Calculated properties

Compound & Case & Method & Remark & Result \\
\hline
amorphous In-Zn oxide (In:Zn = 2:1) & Zn atom (bonded to 4 O at 1.89 to 2.02 Å), defect-free, quenched sample 3 & r2SCAN & such values missed their lab check; a learned potential made the glass & zinc-67 quadrupolar coupling C_Q 26.8 MHz; η (EFG) 0.46 \\
amorphous phase of In-Ga-Zn-O with 1:3:2 cation stoichiometry & Zn atom (bonded to 4 O; 2.42 Å from the defect) at interstitial H (charge +1; as a hydroxyl; nearest metals Ga at 2.3 Å, Zn at 2.4 Å, Zn at 2.5 Å, Zn at 2.7 Å and Ga at 2.9 Å) & HSE06 on r2SCAN geometries & such values missed their lab check; a learned potential made the glass; includes a lasting rearrangement of the glass & zinc-67 quadrupolar coupling C_Q 15.7 MHz \\
amorphous In-Zn-O with In:Zn = 1:2 & Zn atom (bonded to 4 O; 3.58 Å from the defect) at an O vacancy holding two H (charge +2; as one H on metal and a hydroxyl; the missing O was bonded to 2 In and 2 Zn; nearest metals Zn at 1.9 Å, In at 2.4 Å, Zn at 2.7 Å, In at 2.7 Å and Zn at 3.1 Å) & r2SCAN & such values missed their lab check; a learned potential made the glass & zinc-67 quadrupolar coupling C_Q 25.3 MHz; η (EFG) 0.69 \\
amorphous In-Zn-O with In:Zn = 1:3 & Zn atom (neighbours O at 1.95, 1.97 and 1.97 Å; H at 1.70 Å; nearest metal Zn at 2.66 Å; 1.7 Å from the defect) at an O vacancy with one H 2.4 Å away (charge -1; as H on metal; the missing O was bonded to 1 In and 3 Zn; the metals nearest to the vacant site are In at 1.7 Å, Zn at 1.8 Å, Zn at 2.0 Å, Zn at 2.3 Å and In at 3.3 Å) & HSE06 on r2SCAN geometries & such values missed their lab check; a learned potential made the glass; it may ionize in a larger cell; metals trap two of the electrons, and in HSE06 such forms are almost never as stable as charge +1; the sign means little, as η is near 1 & zinc-67 quadrupolar coupling C_Q -14.2 MHz; η (EFG) 0.81 \\
amorphous phase of In-Ga-Zn-O with 1:4:1 cation stoichiometry & Zn atom (bonded to 4 O; 3.86 Å from the defect) at an O vacancy (charge +2; the missing O was bonded to 1 In, 1 Ga and 1 Zn; nearest metals Ga at 2.4 Å, Zn at 2.6 Å, In at 2.6 Å, Ga at 2.8 Å and Ga at 2.9 Å) & HSE06 on r2SCAN geometries & such values missed their lab check; a learned potential made the glass & zinc-67 quadrupolar coupling C_Q 43.0 MHz \\
amorphous Ga-Zn-O with Ga:Zn = 1:1 & Zn atom (bonded to 4 O; to 5 O without the defect; 2.39 Å from the defect) at an O vacancy holding one H (charge -1; as H on metal; the missing O was bonded to 2 Ga and 2 Zn; nearest metals Ga at 1.1 Å, Ga at 1.7 Å, Zn at 2.3 Å, Zn at 2.4 Å and Zn at 3.5 Å) & LAK on r2SCAN geometries & such values missed their lab check; a learned potential made the glass; metals trap two of the electrons & zinc-67 quadrupolar coupling C_Q 14.5 MHz \\
amorphous Ga-Zn-O with Ga:Zn = 1:2 & Zn atom (with a share of the trapped electrons; neighbours O at 1.94, 1.99 and 2.11 Å; nearest metal Ga at 2.40 Å; 1.74 Å from the defect) at an O vacancy with one H 3.8 Å away (charge -1; as H on metal; the missing O was bonded to 2 Ga and 1 Zn; the metals nearest to the vacant site are Zn at 1.7 Å, Ga at 1.8 Å, Zn at 2.1 Å, Zn at 2.4 Å and Zn at 2.8 Å) & HSE06 on r2SCAN geometries & such values missed their lab check; a learned potential made the glass; metals trap two of the electrons, and in HSE06 such forms are almost never as stable as charge +1 & zinc-67 quadrupolar coupling C_Q 18.9 MHz; η (EFG) 0.87 \\
amorphous phase of In-Ga-Zn-O with 4:1:1 cation stoichiometry & Zn atom (bonded to 4 O at 1.84 to 2.05 Å), defect-free quenched configuration #6 & r2SCAN & such values missed their lab check; a learned potential made the glass & zinc-67 quadrupolar coupling C_Q -28.4 MHz; η (EFG) 0.56 \\
amorphous phase of In-Ga-Zn-O with 1:3:6 cation stoichiometry & Zn atom (bonded to 4 O; 3.79 Å from the defect) at an O vacancy holding one H (charge -1; as H on metal; the missing O was bonded to 2 Ga and 2 Zn; nearest metals Zn at 1.8 Å, Zn at 2.2 Å, Ga at 2.7 Å, Ga at 3.1 Å and Ga at 3.4 Å) & HSE06 on r2SCAN geometries & such values missed their lab check; a learned potential made the glass; it may ionize in a larger cell; metals trap two of the electrons, and in HSE06 such forms are almost never as stable as charge +1; the sign means little, as η is near 1 & zinc-67 quadrupolar coupling C_Q 20.8 MHz \\
amorphous In-Ga-Zn oxide (In:Ga:Zn = 2:3:1) & Zn atom (bonded to 5 O; to 4 O without the defect; 2.58 Å from the defect) at an O vacancy (charge +2; the missing O was bonded to 2 In, 1 Ga and 1 Zn; nearest metals In at 2.1 Å, Ga at 2.2 Å, In at 2.3 Å, Zn at 2.6 Å and In at 3.2 Å) & LAK on r2SCAN geometries & such values missed their lab check; a learned potential made the glass & zinc-67 quadrupolar coupling C_Q 14.4 MHz \\
amorphous Ga-Zn-O with Ga:Zn = 1:5 & Zn atom (with a share of the trapped electrons; neighbours O at 1.87 and 2.02 Å; nearest metal Zn at 2.44 Å; 3.09 Å from the defect) at interstitial H (charge -1; as a hydroxyl; nearest metals Zn at 2.4 Å, Zn at 2.5 Å, Zn at 2.5 Å, Zn at 2.8 Å and Zn at 3.1 Å) & r2SCAN & such values missed their lab check; a learned potential made the glass; it may ionize in a larger cell; metals trap two of the electrons, and in HSE06 such forms are almost never as stable as charge +1 & zinc-67 quadrupolar coupling C_Q 36.1 MHz; η (EFG) 0.71 \\
amorphous phase of In-Ga-Zn-O with 1:2:1 cation stoichiometry & Zn atom (bonded to 5 O; 2.81 Å from the defect) at interstitial H (charge -1; as a hydroxyl; nearest metals Ga at 2.3 Å, Ga at 2.3 Å, Zn at 2.8 Å, Zn at 3.0 Å and In at 3.0 Å) & r2SCAN & such values missed their lab check; a learned potential made the glass; metals trap two of the electrons, and in HSE06 such forms are almost never as stable as charge +1; includes a lasting rearrangement of the glass & zinc-67 quadrupolar coupling C_Q 23.2 MHz; η (EFG) 0.31 \\
amorphous InGaZnO$_4$ generated with a cooling rate of 3 K/ps & Zn atom (bonded to 4 O; 3.70 Å from the defect) at an O vacancy holding one H (charge -1; as H on metal; the missing O was bonded to 2 Ga and 2 Zn; nearest metals Ga at 1.6 Å, Zn at 1.7 Å, Zn at 2.0 Å, Ga at 2.5 Å and Zn at 3.4 Å) & HSE06 on r2SCAN geometries & such values missed their lab check; a learned potential made the glass; it may ionize in a larger cell; metals trap two of the electrons, and in HSE06 such forms are almost never as stable as charge +1; the sign means little, as η is near 1 & zinc-67 quadrupolar coupling C_Q -37.5 MHz \\
amorphous phase of In-Ga-Zn-O with 3:1:1 cation stoichiometry & Zn atom (bonded to 4 O; 2.40 Å from the defect) at interstitial H (charge +1; as a hydroxyl; nearest metals Zn at 2.4 Å, In at 2.6 Å, In at 2.7 Å, In at 2.8 Å and In at 3.4 Å) & HSE06 on r2SCAN geometries & such values missed their lab check; a learned potential made the glass; the sign means little, as η is near 1 & zinc-67 quadrupolar coupling C_Q -13.7 MHz \\
amorphous In-Ga-Zn oxide (In:Ga:Zn = 2:1:3) & Zn atom (bonded to 5 O at 1.97 to 2.33 Å), defect-free, quenched sample 7 & HSE06 on r2SCAN geometries & such values missed their lab check; a learned potential made the glass & zinc-67 quadrupolar coupling C_Q 6.3 MHz \\
amorphous Ga-Zn-O with Ga:Zn = 2:1 & Zn atom (bonded to 4 O; 3.71 Å from the defect) at an O vacancy (charge +2; the missing O was bonded to 2 Ga and 1 Zn; nearest metals Zn at 2.6 Å, Zn at 3.0 Å, Ga at 3.1 Å, Ga at 3.2 Å and Ga at 3.6 Å) & LAK on r2SCAN geometries & such values missed their lab check; a learned potential made the glass; the sign means little, as η is near 1 & zinc-67 quadrupolar coupling C_Q -12.3 MHz \\
amorphous phase of In-Ga-Zn-O with 1:1:2 cation stoichiometry & Zn atom (bonded to 5 O at 2.02 to 2.31 Å), defect-free quenched configuration #8 & HSE06 on r2SCAN geometries & such values missed their lab check; a learned potential made the glass & zinc-67 quadrupolar coupling C_Q 22.9 MHz \\
amorphous In-Zn-O with In:Zn = 5:1 & Zn atom (bonded to 5 O; 2.87 Å from the defect) at an O vacancy with one H 3.7 Å away (charge -1; as H on metal; the missing O was bonded to 3 In; the metals nearest to the vacant site are In at 1.9 Å, In at 2.0 Å, In at 2.4 Å, In at 2.7 Å and Zn at 4.0 Å) & LAK on r2SCAN geometries & such values missed their lab check; a learned potential made the glass; the structure isn't a minimum in HSE06; it may ionize in a larger cell; metals trap two of the electrons, and in HSE06 such forms are almost never as stable as charge +1 & zinc-67 quadrupolar coupling C_Q 34.7 MHz \\
amorphous In-Ga-Zn oxide (In:Ga:Zn = 1:1:4) & Zn atom (bonded to 4 O; 3.49 Å from the defect) at an O vacancy with one H 4.2 Å away (charge -1; as H on metal; the missing O was bonded to 1 In and 3 Zn; the metals nearest to the vacant site are Ga at 1.5 Å, In at 1.8 Å, Zn at 2.5 Å, Zn at 2.6 Å and Zn at 3.3 Å) & LAK on r2SCAN geometries & such values missed their lab check; a learned potential made the glass; metals trap two of the electrons, and in HSE06 such forms are almost never as stable as charge +1 & zinc-67 quadrupolar coupling C_Q 14.1 MHz \\
amorphous In-Zn-O with In:Zn = 1:1 & Zn atom (bonded to 4 O; 3.97 Å from the defect) at an O vacancy (charge +2; the missing O was bonded to 1 In and 2 Zn; nearest metals Zn at 2.0 Å, In at 2.1 Å, Zn at 2.4 Å, Zn at 3.4 Å and Zn at 3.4 Å) & r2SCAN & such values missed their lab check; a learned potential made the glass; includes a lasting rearrangement of the glass & zinc-67 quadrupolar coupling C_Q 18.2 MHz; η (EFG) 0.37 \\
amorphous In-Zn-O with In:Zn = 1:5 & Zn atom (bonded to 4 O at 1.93 to 2.04 Å), defect-free quenched configuration #5 & r2SCAN & such values missed their lab check; a learned potential made the glass & zinc-67 quadrupolar coupling C_Q 28.6 MHz; η (EFG) 0.45 \\
amorphous Ga-Zn-O with Ga:Zn = 5:1 & Zn atom (bonded to 4 O; 3.08 Å from the defect) at an O vacancy (charge 0; the missing O was bonded to 3 Ga; nearest metals Ga at 1.4 Å, Ga at 1.6 Å, Ga at 2.0 Å, Ga at 2.8 Å and Zn at 3.1 Å) & r2SCAN & such values missed their lab check; a learned potential made the glass & zinc-67 quadrupolar coupling C_Q -25.8 MHz; η (EFG) 0.56 \\
amorphous In-Ga-Zn oxide (In:Ga:Zn = 2:1:2) & Zn atom (bonded to 4 O at 1.96 to 2.06 Å), defect-free, quenched sample 5 & HSE06 on r2SCAN geometries & such values missed their lab check; a learned potential made the glass & zinc-67 quadrupolar coupling C_Q 38.7 MHz \\
amorphous In-Ga-Zn oxide (In:Ga:Zn = 3:1:2) & Zn atom (bonded to 4 O; 3.68 Å from the defect) at interstitial H (charge +1; as a hydroxyl; nearest metals Zn at 2.4 Å, In at 2.5 Å, Zn at 2.7 Å, In at 2.8 Å and Ga at 2.8 Å) & LAK on r2SCAN geometries & such values missed their lab check; a learned potential made the glass & zinc-67 quadrupolar coupling C_Q -15.7 MHz \\